Computed values

Q: What does DFT (r2SCAN) give for Mg₂ZrPd₃ in P4/mmm?
A: The modulus of hydrostatic compression is 110 GPa.

Task: estimate the DFT (r2SCAN) result for ZrCo₄Ga in F4̄3m.
Answer: modulus of hydrostatic compression 134 GPa

Q: What does DFT (r2SCAN) give for Yb₃Cu₄Ge₄ in Immm?
A: The modulus of hydrostatic compression is 91.0 GPa.

Task: estimate the DFT (r2SCAN) result for Tl₂Ba₄Cu₂HgO₁₀ in I4/mmm.
Answer: modulus of hydrostatic compression 75.8 GPa

Q: What does DFT (r2SCAN) give for Co₂Ta₁₁Se₈ in Pnnm?
A: The modulus of hydrostatic compression is 85.4 GPa.

Task: estimate the DFT (r2SCAN) result for Hf(Se₂O₅)(SeO₄) in Cc.
Answer: modulus of hydrostatic compression 46.9 GPa

Task: estimate the DFT (r2SCAN) result for GaZrSbO₆ in P4₂nm.
Answer: modulus of hydrostatic compression 208 GPa

Q: What does DFT (r2SCAN) give for Bi₄Ir₆O₁₉ in I23?
A: The modulus of hydrostatic compression is 122 GPa.

Q: What does DFT (r2SCAN) give for ordered Ba₀.₇₅Sr₂.₂₅AlO₄F in P422?
A: The modulus of hydrostatic compression is 99.2 GPa.

Q: What does r2SCAN+rVV10 give for (ClO₂)SbF₆ in P2/c?
A: The modulus of hydrostatic compression is 18.6 GPa.

Task: estimate the DFT (r2SCAN) result for ScGaO₃ in Pnma.
Answer: modulus of hydrostatic compression 203 GPa

Task: estimate the DFT (r2SCAN) result for NbRuRhAu in Pmmm.
Answer: modulus of hydrostatic compression 245 GPa

Task: estimate the DFT (r2SCAN) result for Ca2TiRuO6 in P21/c.
Answer: modulus of hydrostatic compression 191 GPa

Task: estimate the DFT (r2SCAN) result for Sm₂Mo₄O₁₅ in P1̄.
Answer: modulus of hydrostatic compression 61.4 GPa

Task: estimate the DFT (r2SCAN) result for InZrF₅ in P2₁/c.
Answer: modulus of hydrostatic compression 29.0 GPa

Q: What does r2SCAN+rVV10 give for C₁₆H₁₁Cl₄CsO₆ in P1̄?
A: The modulus of hydrostatic compression is 10.9 GPa.